Simulation summary

## intermetallic Ti2NiAl (I4/mmm, #139), (100)-oriented surface, 8.2 Å film
DFT (LDA) results
remark: doubtful: it includes the strain energy of another functional's geometry
surface energy σ: 2.09 J/m2

## C2Ge6Si7Sn (Imm2, #44)
DFT-r2SCAN results
lattice parameter a: 7.538 Å
b: 7.583 Å
cell parameter along the c axis: 10.65 Å

## C3HfSi2 (P3m1, #156)
SevenNet-0 (machine-learned potential) results
arithmetic mean of the Voigt and Reuss shear moduli: 61.14 GPa
VRH Young's modulus: 166.2 GPa
second-order elastic constant C11: 328.0 GPa
second-order elastic constant C12: 137.3 GPa
second-order elastic constant C13: 120.2 GPa
second-order elastic constant C33: 361.3 GPa

## LaYGe3 (C2/c), Ca substituting for Y, 1 in 6
DFT-r2SCAN results
lattice parameter a: 4.387 Å
b: 26.94 Å
cell parameter along the c axis: 4.017 Å
average distance from the dopant site to its 7 nearest neighbors: 3.033 Å
volumetric strain based on volume per atom: 0.564 %

## gallium tantalum oxide GaTaO4 (C2/m, #12), (110)-oriented surface, 3.6 Å film
HSE12s results
VBM depth below vacuum: 8.65 eV

## B2CoN2NiY2 (P-4m2, #115), V_Ni[0] center, 32-atom cell, from the pure elements
MACE-MPA-0 (machine-learned potential) results
energy of formation: 2.10 eV

## CuAgHgSnS2Se2 (P1)
DFT-r2SCAN results
cell volume per atom: 24.5 A^3/atom

## Mg6MnGa2 (P-62m)
DFT-r2SCAN results
remark: not the ground state
formation energy from the elements: -0.03 eV/atom

## intermetallic Ta7Mo (I4/mmm, #139)
DFT-r2SCAN results
cell volume per atom: 17.7 A^3/atom

## strontium sulfide SrS3 (P-42_1m, #113)
PET-MAD-S 1.6 (machine-learned potential) results
formation energy from the elements: -1.24 eV/atom

## ordered V3As0.25P0.75 (Fm-3, #202)
mBEEF results
remark: doubtful: it includes the strain energy of another functional's geometry
alloy formation enthalpy from the Pm-3n parent compounds V3P and V3As: 3.391 meV per atom

## calcium tin oxide Ca6SnO8 (Fm-3m, #225), Fe_Sn center, 1 in 4
DFT-PBEsol results
energy of substitution: 2.11 eV

## intermetallic Sc3Zr (P-6m2, #187)
DFT-r2SCAN results
lattice parameter a: 3.305 Å
cell parameter along the c axis: 10.35 Å
mass density: 3.835 g/cm³
mean nearest-neighbour distance: 3.192 Å
shortest nearest-neighbor distance: 3.170 Å

## Cs2KMoBr3Cl3 (Fmm2)
revTPSS results
maximum atom-resolved spin moment: 1.232 μB

## Cd6HgS6Se (R3m), neutral S vacancy (site 1 of 6), 42-atom cell
DFT-r2SCAN results
theoretical maximum gap around the Fermi energy: 0.969 eV
theoretical occupied-unoccupied gap: 0.969 eV

## BiSbSnTe4 (P2/m, #10), 2D sheet, 1 layer
LAK results
remark: doubtful: it includes the strain energy of another functional's geometry
formation energy from the elements: -0.08 eV/atom

## CaNi2P4 (Fddd), (100) surface, 5.1 Å film
r2SCAN+rVV10 results
workfunction: 4.41 eV

## SrFeRhAs2 (I-4m2), neutral Sr vacancy, 25-atom cell, from the pure elements
DFT-r2SCAN results
energy of formation: 2.67 eV

## CdCu2Se3SnTe (Cm, #8)
DFT (LDA) results
remark: doubtful: it includes the strain energy of another functional's geometry
formation energy from the elements: -0.27 eV/atom

## Sc2RuIn (P4/mmm), (110) surface, 4.6 Å film
v2-sregTM results
mean density of states in a window of roughly ±0.2 eV centred on EF: 0.652 states/eV per atom

## Sc4Ag2ZnGa (R-3m), (11-20) surface, 7.1 Å film
DFT-r2SCAN results
surface energy σ: 1.33 J/m2

## tantalum hydride TaH2 (Fm-3m, #225), (111)-oriented surface, 10.4 Å film
DFT-HSE06 results
remark: doubtful: it includes the strain energy of another functional's geometry
surface energy σ: 1.10 J/m2

## intermetallic Mn2CoAl (F-43m, #216), Sb_Al center, 1 in 8
DFT-r2SCAN results
lattice parameter a: 5.954 Å
average distance from the dopant site to its 8 nearest neighbors: 2.636 Å
volumetric strain based on volume per atom: 2.319 %

## AlB2-type ZrB2 (P6/mmm), Br substituting for B, 1 in 16
DFT-PBEsol results
mean density of states in a window of roughly ±0.4 eV centred on EF: 0.297 states/eV per atom